Computed values

formula	symmetry	case	functional	remark	E_surf [J m-2]
orthorhombic N₃WY(001)	Cmcm	t_film = 12.0 Å	r2SCAN	-	1.2
Zr5AgIn4	P4/mmm	(101) surface, 9.2 Å film	HSE06	doubtful: it includes the strain energy of another functional's geometry	1.7
orthorhombic Ca₂FP(100)	Pmmn	t_film = 9.6 Å	PET-MAD-S 1.6 (machine-learned potential)	-	1.3
tetragonal Co₃Hf₂Zr(110)	P4/mmm	t_film = 6.6 Å	PBEsol	-	1.9